Simulation summary

B27 TiSi, (100) surface plane, 12.8-Å-thick slab by rev-vdW-DF2 => density of states within about 0.2 eV of the Fermi level 0.537 states/eV per atom
PbSn₄Se₅ (I4/mmm, No. 139), (100) surface plane, 4.2-Å-thick slab by DFT (PBEsol) => theoretical band gap 1.2 eV
InAl₂P₂As (P3m1, No. 156), (112̄0) surface plane, 10.0-Å-thick slab by DFT-LDA => electron affinity 4.6 eV
CsCNS (Pnma, No. 62), (100) surface plane, 11.9-Å-thick slab by r2SCAN meta-GGA => ionization potential 5.8 eV